Computed values

| crystal | system | method | remark | length of the shortest tungsten–tungsten bond [angstrom] | largest bond length d(W–W) [angstrom] | distance from surface W to the bonded O atom of the adsorbate [angstrom] |
|---|---|---|---|---|---|---|
| bare W(110) surface | surface W atom (bonded to 10 W, and to O of the adsorbate; 0.1 Å above the adsorbate-free surface's top heavy atom; one of 3 alike) beside intact adsorbed acetic acid, adsorbed at a surface density of 0.88 × 10¹⁴ per cm² | r2SCAN+rVV10 | at best metastable, as a reacted form is lower | 2.68 | 3.20 | 2.21 |